Calculated properties

formula	symmetry	system	method	remark	isotropic hyperfine constant a(²⁵Mg) [MHz]	²⁵Mg axial hyperfine parameter b (A∥ = a + 2b) [MHz]
boron nitride	F-43m	nearest-neighbor Mg_B–Va_N pair, charge -1, spin 1/2, about Cs symmetry, nucleus: Mg with 3 N at 1.93 to 1.95 Å, part of the defect, 2.28 Å from the atom with the most spin	HSE06 hybrid DFT	the isotropic part lacks core polarization	0.87	-3.07